Calculations on the (100) face of monoclinic BaCuCoF₆ [C2] (5.6 Å thick) with HISS yield a net magnetic moment μ of 0.44 μ_B/atom.